First-principles data

tetragonal WSi2(100) surface (I4/mmm), film thickness 4.8 Å
functional: optB88-vdW
density of states within about 0.2 eV of the Fermi level: 0.867 states/eV per atom

B2 ZrRu(110) surface (Pm-3m), film thickness 4.6 Å
functional: DFT-r2SCAN
density of states within about 0.2 eV of the Fermi level: 0.625 states/eV per atom

tantalum molybdenum sulfide (TaMoS4) (Pm)
functional: DFT-PBE
density of states within about 0.2 eV of the Fermi level: 0.436 states/eV per atom

WRuO4 (Cmmm), (100) surface, 13.5 Å film
functional: RPBE
density of states within about 0.2 eV of the Fermi level: 0.575 states/eV per atom

PdNiGeSi(110) surface (Pmm2), film thickness 7.1 Å
functional: DFT-r2SCAN
density of states within about 0.2 eV of the Fermi level: 0.374 states/eV per atom

IrCu5Al4 intermetallic (C2/m), (010) surface, film thickness 8.0 Å
functional: DFT-PBE
density of states within about 0.2 eV of the Fermi level: 0.434 states/eV per atom

copper oxide (CuO) (P42/mmc), (101) surface, film thickness 10.1 Å
functional: DFT-PBEsol
density of states within about 0.2 eV of the Fermi level: 0.594 states/eV per atom

Ta2AsP (Imm2), (010) surface, 5.1 Å film
functional: DFT-PBEsol
density of states within about 0.2 eV of the Fermi level: 0.826 states/eV per atom

NaCl-type TbN(001) surface, film thickness 4.9 Å
functional: DFT-PBE
density of states within about 0.2 eV of the Fermi level: 2.722 states/eV per atom
spin polarisation near the Fermi level: -97.13 %
largest spin moment on one atom: 5.816 μB

HfZrSi2, (100) film, about 11 Å thick (on the ordered crystal's own axes), with Ti for the outermost Zr
functional: DFT-PBE
density of states within about 0.2 eV of the Fermi level: 0.577 states/eV per atom

W2CO(11-20) surface (P3m1), film thickness 4.4 Å
functional: DFT-r2SCAN
remark: doubtful
density of states within about 0.2 eV of the Fermi level: 0.289 states/eV per atom

niobium selenide (NbSe2) (P63/mmc), 2D sheet, N = 3 layers
functional: RPBE
density of states within about 0.2 eV of the Fermi level: 0.877 states/eV per atom

bcc Au(001) surface, film thickness 14.9 Å
functional: DFT-PBE
density of states within about 0.2 eV of the Fermi level: 0.292 states/eV per atom

rock-salt NbC (Fm-3m)
functional: DFT-PBE
density of states within about 0.2 eV of the Fermi level: 0.371 states/eV per atom
mean Fermi velocity: 8.037 10⁵ m/s

B2 RuAl (Pm-3m), (110) surface, 4.2 Å film
functional: DFT-r2SCAN
density of states within about 0.2 eV of the Fermi level: 1.392 states/eV per atom

manganese tin hydride (MnSnH3) (Cmcm)
functional: DFT (LDA)
density of states within about 0.2 eV of the Fermi level: 0.295 states/eV per atom